DFT results

LDA gives half-Heusler PdMgSb in F-43m a density of states within about 0.2 eV of the Fermi level of 0.415 states/eV per atom and a mean Fermi velocity of 8.089 10⁵ m/s. GAM gives the (100) surface of Zn6Ag3Au2 in C2/m (t_film = 12.5 Å) a density of states within about 0.2 eV of the Fermi level of 0.287 states/eV per atom.